We ran r²SCAN on the (01-12) face of skutterudite Rh2Ge3Se3 (top layer a half layer of Rh4Ge2Se2, then 2 Se, from the bulk band edges) and found that its electron affinity is 3.97 eV.